DFT results

DD-RSH-CAM predicts that Fe in an interstitial position (Fe_i) in ordered Ga0.75Al0.25P [P-43m, no. 215] (an ordered alloy) (remark: this charge state isn't settled) has a d_NN(Fe–P) at q = +2 of 2.41 Å, a d_NN(Fe–P) at q = +1 of 2.39 Å and a d_NN(Fe–Ga) at q = 0 of 2.51 Å.
HSE06 gives a Fe-on-Ga substitution (Fe_Ga) in ordered Ga0.25Al0.75P [P-43m, no. 215] (an ordered alloy) a d_NN(Fe–P) at q = 0 of 2.37 Å, a Fe off-site displacement, q = 0 of 0.00 Å, a d_NN(Fe–P) at q = -1 of 2.39 Å and a Fe off-site displacement, q = -1 of 0.00 Å.